reaction N2H4* → 2 NH2* on Ru(0001) precovered with 1.3 (EtCp) per nm², slab area 1.59 × 10⁻¹⁴ cm² per cell | rev-vdW-DF2 | N-N distance in the transition state (breaking bond) 1.86 Å | magnitude of the transition state's imaginary frequency (rigid slab) 413 cm-1 | net Bader charge on the adsorbate in the transition state -0.13 e | zero-point correction to the forward barrier -0.10 eV
the reaction NH2N* → NH2* + N* on Mo(321) | rev-vdW-DF2 | N-N distance in the transition state (breaking bond) 1.77 Å | magnitude of the transition state's imaginary frequency (rigid slab) 534 cm-1 | net Bader charge on the adsorbate in the transition state -1.12 e | zero-point correction to the forward barrier -0.09 eV
N2H4(ads) → 2 NH2(ads) on HfN(100) with Hf/N termination | rev-vdW-DF2 (remark: the program warned about an electronic state) | N-N distance in the transition state (breaking bond) 1.69 Å | magnitude of the transition state's imaginary frequency (rigid slab) 689 cm-1 | net Bader charge on the adsorbate in the transition state -0.31 e | zero-point correction to the forward barrier -0.10 eV
the reaction N2* → 2 N* on Ir(211) | rev-vdW-DF2 (remark: a much lower path may exist) | N-N distance in the transition state (breaking bond) 1.75 Å | magnitude of the transition state's imaginary frequency (rigid slab) 465 cm-1 | net Bader charge on the adsorbate in the transition state -1.15 e | zero-point correction to the forward barrier -0.06 eV
the reaction N2* → 2 N* on Al-terminated γ-TiAl(110) | rev-vdW-DF2 | N-N distance in the transition state (breaking bond) 1.79 Å | magnitude of the transition state's imaginary frequency (rigid slab) 386 cm-1 | net Bader charge on the adsorbate in the transition state -3.29 e | zero-point correction to the forward barrier -0.05 eV
*N2O → *NO + *N over Rh(111) | rev-vdW-DF2 | N-N distance in the transition state (breaking bond) 1.62 Å | magnitude of the transition state's imaginary frequency (rigid slab) 314 cm-1 | net Bader charge on the adsorbate in the transition state -0.92 e | zero-point correction to the forward barrier -0.05 eV
the reaction N2* → 2 N* on Si-terminated C54-TiSi2(111) | rev-vdW-DF2 | N-N distance in the transition state (breaking bond) 1.74 Å | magnitude of the transition state's imaginary frequency (rigid slab) 225 cm-1 | net Bader charge on the adsorbate in the transition state -2.73 e | zero-point correction to the forward barrier -0.05 eV
*N2O → *NO + *N over Ni(111) | rev-vdW-DF2 | N-N distance in the transition state (breaking bond) 1.61 Å | magnitude of the transition state's imaginary frequency (rigid slab) 386 cm-1 | net Bader charge on the adsorbate in the transition state -0.94 e | zero-point correction to the forward barrier -0.03 eV
the reaction N2O* → NO* + N* on Co(0001) | rev-vdW-DF2 | N-N distance in the transition state (breaking bond) 1.75 Å | magnitude of the transition state's imaginary frequency (rigid slab) 318 cm-1 | net Bader charge on the adsorbate in the transition state -1.18 e | zero-point correction to the forward barrier -0.02 eV
N2_ad → 2 N_ad step on the Si-terminated (112) slab of tetragonal MoSi2 | rev-vdW-DF2 (remark: the surface itself rearranges) | N-N distance in the transition state (breaking bond) 1.85 Å | magnitude of the transition state's imaginary frequency (rigid slab) 428 cm-1 | net Bader charge on the adsorbate in the transition state -2.71 e | zero-point correction to the forward barrier -0.02 eV
N2H4* → 2 NH2* on Cu(111) | rev-vdW-DF2 | N-N distance in the transition state (breaking bond) 2.13 Å | magnitude of the transition state's imaginary frequency (rigid slab) 267 cm-1 | net Bader charge on the adsorbate in the transition state -0.34 e | zero-point correction to the forward barrier -0.17 eV